First-principles data

crystal	space group	case	functional	result
Mo2CoNiSi8	P2/m, #10	at 12 GPa	LDA	electronic density of states near the Fermi level (within about 0.4 eV) 0.306 states/eV per atom
W3MoTe8	Pm	+2.25% uniaxial strain along [001], other dimensions held	PBE	electronic density of states near the Fermi level (within about 0.4 eV) 0.297 states/eV per atom
NiGe2	Cmce, #64	+2% biaxial strain in the (001) plane	rVV10	electronic density of states near the Fermi level (within about 0.4 eV) 0.387 states/eV per atom
Ta2WC3	C2/m	-0.5% biaxial strain in the (001) plane	PBEsol	electronic density of states near the Fermi level (within about 0.4 eV) 0.359 states/eV per atom; strain energy 1.137 meV per atom; average in-plane stress (tensile positive) -3.350 GPa